Crystal	Space group	Case	Functional	Magnetization M [Bohr magnetons per atom]
HfVS2Se2	C2/m, #12	-	rev-vdW-DF2	0.2
Cr3Co6In2Ga	Immm, #71	-	DFT (r2SCAN)	0.8
V2Zn5Pt	C222, #21	-	DFT (r2SCAN)	0.5
Mg3NiO4	Pm-3m	-3% uniaxial strain along [110]	hybrid DFT (HSE06)	0.0